Simulation summary

an interstitial O2 molecule in amorphous InGaZnO4, at a site beside a void where it rests at charge 0 as a triplet O2 molecule, with O bonded to no metal, and O bonded to Zn at 2.46 Å by r²SCAN (remark: a learned potential made the glass; not checked against measurements, and a related check on crystals missed; one site in one model) => transition level (0/2-) below E_c 0.52 eV, acceptor level (0/1-) below E_c 0.95 eV, double acceptor level (1-/2-) below E_c 0.10 eV
the reaction 34 TiAl(s) + Ti(C6H6)2(g) → 17 TiAl2(s) + 6 TiH2(s) + 12 TiC(s) by r2SCAN+rVV10//rev-vdW-DF2 (remark: this method missed its lab check, putting depositions too far uphill) => reaction energy (electronic) -28.77 eV, thermodynamic driving force as ΔG of reaction at 200 °C, each gas at 1 bar -27.59 eV, thermodynamic driving force as ΔG of reaction at 300 °C, each gas at 1 bar -27.11 eV, thermodynamic driving force as ΔG of reaction at 400 °C, each gas at 1 bar -26.65 eV
a-HfO2 with an OH site density of 6.7 sites/nm², reaction O-H* + Hf(MeCp)2Me(OMe) → O-Hf(MeCp)2(OMe)* + CH4 (Hf(MeCp)2Me(OMe) = methoxo(methyl)bis(methylcyclopentadienyl)hafnium) at a full inhibitor layer of trimethoxy(propyl)silane (bound by Si(nPr)(OMe)3 + H* → SiC5H13O2* + CH4O; 2.5 per nm²), less one molecule per cell,, surface cell area 1.19 nm², p = 10 Pa by transition-state theory on optB88-vdW//r2SCAN+rVV10 (remark: not checked against measurements; a spectator ligand has slipped on or left its metal; one patch of a glass that a learned potential made; with estimated vibrations) => log10 of the net rate per site in s⁻¹ at 150 °C, for this reaction in the absence of competing ones -11.9, log10 of the net rate per site in s⁻¹ at 250 °C, for this reaction in the absence of competing ones -10.1, log10 of the net rate per site in s⁻¹ at 350 °C, for this reaction in the absence of competing ones -9.2
an isolated pair of neutral Y atoms, lowest electronic state found, relative to the separate atoms by scalar-relativistic LDA (remark: not checked against measurements) => interaction energy ΔE_int at 1.3 Å 57.61 eV, interaction energy ΔE_int at 1.4 Å 37.83 eV, interaction energy ΔE_int at 1.5 Å 24.61 eV, interaction energy ΔE_int at 1.6 Å 15.70 eV, interaction energy ΔE_int at 1.8 Å 5.415 eV, interaction energy ΔE_int at 2 Å 0.721 eV
gas-phase dissociative ionization e⁻ + SeH(NEtMe) → SeH⁺ + NEtMe + 2 e⁻ by ωB97M-V//ωB97X-D3(BJ) (remark: not checked against measurements) => 0 K thermochemical limit for the reaction 11.73 eV
β-Si3N4, pair made of H in an interstitial position and Ge at the Si position, charge -1, Cs symmetry, local vibrational mode: the 2nd highest of 2, a bend or wag of H across its bond to N by RPBE at r2SCAN's lattice (remark: may lie within the host's longitudinal optical band) => ω_harm 1146 1/cm
amorphous InGaZnO_x (In/Ga/Zn molar ratio 1/2/1), O atom (neighbours Zn at 1.91 Å (which has 4 O), Ga at 1.94 Å (4 O), Zn at 2.14 Å (5 O), In at 2.15 Å (6 O); 3.27 Å from the defect) at an O vacancy holding two H (charge +1; as H2; the missing O was bonded to 1 In, 1 Ga and 1 Zn; nearest metals Ga at 2.0 Å, Zn at 2.0 Å, In at 2.9 Å, Ga at 3.1 Å and Ga at 3.2 Å) by HSE06 on r2SCAN geometries (remark: not checked against measurements; a learned potential made the glass; this form is never the stable one in HSE06) => Fermi contact coupling A_iso of ¹⁷O -27.0 MHz, smallest-magnitude principal component of the oxygen-17 hyperfine interaction -19.2 MHz, ¹⁷O hyperfine tensor eigenvalue of second-largest magnitude -19.3 MHz, principal value of A(¹⁷O) with the largest magnitude -42.5 MHz
WSe2 (P63/mmc), 2H polytype, in tension along [0001], other stresses relaxed by r2SCAN+rVV10 => transverse strain perpendicular to the loading direction and to [2-1-10] at 1% tensile strain 0.0 %, transverse strain perpendicular to the loading direction and to [2-1-10] at 2.5% tensile strain -0.1 %, transverse strain perpendicular to the loading direction and to [2-1-10] at 5% tensile strain -0.1 %, transverse strain perpendicular to the loading direction and to [2-1-10] at 7.5% tensile strain -0.2 %, transverse strain perpendicular to the loading direction and to [2-1-10] at 8.8% tensile strain -0.2 %, transverse strain perpendicular to the loading direction and to [2-1-10] at 9.4% tensile strain -0.2 %
Sn in place of one Nb atom 2.2 Å below the Nb(110) surface by rev-vdW-DF2 => Sn height above the topmost atoms of the clean surface -2.27 Å, Sn displacement from the ideal lattice site 0.02 Å, shortest Sn–Nb distance 2.89 Å, Sn Bader charge -0.63 e, Δr_max (host atoms) 0.12 Å
Cl-terminated Si(100)-(2×1) (one Cl per dimer atom), O atom (in C4H12HfO4; bonded to C and Hf; one of 2 alike) of reacted Hf(OMe)4 (turned into C4H12Cl2HfO4 (with Cl2 from the slab, on Si)), 0.85 nm⁻² coverage by r2SCAN ΔSCF on r2SCAN+rVV10 geometries (remark: its lab check passed, but had no case like this; other products may be lower) => O 1s XPS peak position on a binding-energy scale zeroed at the adsorbate-free surface's vacuum level and calibrated with one measured line 536.58 eV
gaseous FeF(CO)2, name: dicarbonylfluoroiron by ωB97M-V without VV10//ωB97X-D3(BJ) (remark: not checked against measurements; a ground state's spin is unsure) => isotropic static electronic polarizability 9.52 Å3
amorphous InGaZnO_x (In/Ga/Zn molar ratio 5/1/3), O atom (bonded to 3 In and 1 Zn; 3.68 Å from the defect) at an O vacancy holding two H (charge +2; as one H on metal and a hydroxyl; the missing O was bonded to 3 In and 1 Ga; nearest metals Ga at 1.8 Å, In at 2.3 Å, In at 2.3 Å, In at 2.3 Å and In at 3.5 Å) by r²SCAN (remark: not checked against measurements; a learned potential made the glass; without the cell's charged background, about 0.2 eV higher per unit of positive charge; with the core hole its sign may differ) => initial-state chemical shift of the O 1s binding energy from its mean in the defect-free film 0.30 eV, ΔE_B(O 1s, initial state) with respect to the same site in the defect-free cell 0.39 eV
amorphous phase of SiO2, one N2 molecule, at rest in the lowest-energy site of one cell, centered 3.22 Å from the nearest atom of the pristine glass, shortest contact N–O 3.15 Å by r2SCAN+rVV10 (remark: a learned potential made the glass) => rigid-host harmonic ω_max of the guest 2490 1/cm, 2nd highest harmonic frequency from the guest-only partial Hessian 100 1/cm, 3rd highest guest harmonic frequency in the frozen-host approximation 80 1/cm, 4th largest harmonic wavenumber of the guest species with the host immobilized 80 1/cm, 5th largest harmonic wavenumber of the guest species with the host immobilized 60 1/cm
CH3C(CH2)(CH3)N* → CH3C(CH2)CH3* + N* on the Mo/Si-terminated (110) surface of tetragonal MoSi2 by r2SCAN+rVV10//rev-vdW-DF2 (remark: the same calculation in rev-vdW-DF2 missed its lab check) => activation energy from the adsorbed reactant 0.49 eV
C5H6(a) → C5H5(a) + H(a) on TiN(100) (N/Ti-terminated) by harmonic transition-state theory on RPBE//rev-vdW-DF2 => log10 of the reverse rate constant in s⁻¹ at 300 °C, per site at unit coverages 5.4, log₁₀ of the surface reaction probability per collision from the gas phase at 300 °C -11.8
the reaction cyclo[CH(SiH3)CHCHCHCH]* → (Cp)* + SiH3* on Sc/Si-terminated ScSi(010) (axes c < a < b) by harmonic transition-state theory on rev-vdW-DF2 (remark: this method missed its lab check on barriers) => log10 of the reverse rate constant in s⁻¹ at 300 °C, per site at unit coverages 1.7, log₁₀ of the surface reaction probability per collision from the gas phase at 300 °C 0.0
periclase (MgO), pair made of F at the O position and B at the Mg position, charge +1, Cs symmetry, local vibrational mode: the 2nd highest of 3 by PBEsol at r2SCAN's lattice (remark: its lab check passed, but had no case like this) => ω_harm 715 1/cm
electron-induced dipolar dissociation of gaseous WF3Cl2 into F⁻ and WF2Cl2⁺ by PBE0-D3(BJ)//ωB97X-D3(BJ) (remark: not checked against measurements) => 0 K thermochemical limit for the reaction 9.68 eV
isolated system of one neutral bromine atom and one neutral krypton atom, lowest state found, impact parameter b = 0, vs. E_cm by scalar-relativistic Hartree-Fock (remark: not checked against measurements) => distance of closest approach r_0 at E = 1000 eV 0.621 Å, distance of closest approach r_0 at E = 3000 eV 0.4353 Å
Hf0.5Zr0.5O2, polar orthorhombic Pca21 structure, O sublattice 1.56% vacant with no charge compensation, stress-free, one SQS (Hf16Zr16O63), homogeneous switching, polar layers become spacers and spacers become polar by r²SCAN (remark: the same calculation in r2SCAN+rVV10 missed its lab check; real films switch at far lower fields) => intrinsic coercive field from max. dE/dP along the path, forward switching 13.9 MV/cm, intrinsic coercive field for backward switching, from the steepest slope of the energy path 12.2 MV/cm
fifth intermediate in the aqueous cleavage of the Si-N bond of Si(NHSiH3)(NH2)2-NHSiH3 (a cluster model of silicon nitride) by HF2⁻, 3 further explicit waters, etchant at 1 mol/L, associative path; at this point: adduct by B3LYP-D4/C-PCM => length of the Si–N bond to the leaving group 2.068 Å, new Si–F bond length 1.725 Å, ∠(new ligand–central atom–leaving group) 178 °
the reaction Al(C2H5)3Cl* → Al(C2H5)3* + Cl* on Al/Sc-terminated Al3Sc(111) by RPBE//rev-vdW-DF2 (remark: the barrier may be too low, as DFT didn't follow the whole path) => activation energy from the adsorbed reactant 0.19 eV
gaseous In(HCOO)(CH3)2 by ωB97X-D3(BJ) => total dipole moment 1.46 D
isolated system of one neutral arsenic atom and one neutral rubidium atom, lowest-energy electronic solution found by scalar-relativistic r2SCAN => HOMO level at 2.2 Å separation -3.66 eV, HOMO level at 2.4 Å separation -3.23 eV, HOMO level at 2.6 Å separation -3.01 eV, HOMO level at 2.8 Å separation -2.82 eV
MoBr + Cl channel of gas-phase MoClBr dissociation by ωB97M-V//ωB97X-D3(BJ) (remark: not checked against measurements) => energy required to break the bond at T = 0 K 3.90 eV
an O vacancy near the interface of amorphous ZrO2 on amorphous Al2O3, 0.1 Å into the amorphous Al2O3 from interface 1, total charge +1, reaction: H in the O vacancy → the vacancy + H on a nearby anion by HISS + transition-state theory with a kT/h prefactor (remark: one path at one site in one model; an end point may not be fully relaxed; the reactants have a lower arrangement; not checked against measurements) => log10 of the forward rate constant (s⁻¹) from the ZPE-corrected barrier at 125 °C -15.8, log10 of the forward rate constant (s⁻¹) from the ZPE-corrected barrier at 400 °C -3.8
W(NtBu)2(NMe2)2 adsorbed on fluorinated α-Al2O3(0001), with 15.3 bridging F per nm², adsorbed without dissociation, 0.73/nm² by rev-vdW-DF2//r2SCAN+rVV10 (remark: not checked against measurements) => ΔE_ads (negative means binding) -0.61 eV
bare (0001) face of ruthenium, reaction HfCl4 → HfCl3* + Cl* at a full inhibitor layer of trichloro(propyl)silane (bound by Si(nPr)Cl3 → SiC3H7Cl* + 2 Cl*; 1.3 per nm²), surface cell area 1.57 nm², p = 10 Pa by transition-state theory on rev-vdW-DF2//r2SCAN+rVV10 (remark: not checked against measurements; a higher saddle may lie on the way; the inhibitors move aside, over an unknown barrier; the product can fall back, so it assumes a further step that takes 1 s; with estimated vibrations) => log10 of the net rate per site in s⁻¹ at 150 °C, for this reaction in the absence of competing ones 4.1, log10 of the net rate per site in s⁻¹ at 250 °C, for this reaction in the absence of competing ones 3.8, log10 of the net rate per site in s⁻¹ at 350 °C, for this reaction in the absence of competing ones 3.5
clean CoSi2(111) surface with Si–Co–Si trilayer termination, surface Si atom (bonded to H, 3 Co and 3 Si; 0.1 Å below the adsorbate-free surface's top heavy atom) beside reacted SiH3(NEt2) (split into C4H12NSi (on Co and Si) and H (on Co and Si)), 0.91 nm⁻² coverage by r2SCAN ΔSCF on r2SCAN+rVV10 geometries (remark: its lab check passed, but had no case like this; other products may be lower) => binding energy of the Si 2p3/2 photoemission line (zero at the Fermi level, calibrated using one measured line) 99.16 eV, XPS chemical shift of Si 2p3/2 from the substrate component -0.22 eV, initial-state contribution to the substrate-referenced silicon 2p3/2 binding-energy shift -0.07 eV, final-state contribution to the Si 2p3/2 core-level shift relative to the substrate peak -0.15 eV
reactant complex of the gas-phase oxidative addition Ru(tmm)(CO)2 + SiH2Cl2 → Ru(SiH2Cl)(tmm)Cl(CO)2, singlet; tmm: trimethylenemethane by r2SCAN-D4//ωB97X-D3(BJ) (remark: not checked against measurements) => enthalpy change from the free reactants at 298 K -127.0 kJ mol⁻¹
reaction 3 RhF6(g) + 17 SiH3Cl(g) → Rh3Si4(s) + 9/2 SiF4(g) + 17/2 SiCl2(g) + 51/2 H2(g) by optB88-vdW//rev-vdW-DF2 (remark: this method missed its lab check, putting depositions too far uphill) => reaction energy (electronic) -38.72 eV, thermodynamic driving force as ΔG of reaction at 200 °C, each gas at 1 bar -49.92 eV, thermodynamic driving force as ΔG of reaction at 300 °C, each gas at 1 bar -52.01 eV, thermodynamic driving force as ΔG of reaction at 400 °C, each gas at 1 bar -54.13 eV
an O vacancy in amorphous Ga-Zn oxide (Ga:Zn = 2:1), 168-atom sample no. 6 by HSE06 + transition-state theory with r2SCAN prefactors (remark: a learned potential made the glass; not checked against measurements) => activation energy for defect diffusion (charge +2, 100–400 °C) 1.12 eV, Arrhenius pre-exponential of the diffusivity as log10(D_0 in cm²/s), q = +2, T = 100–400 °C -1.6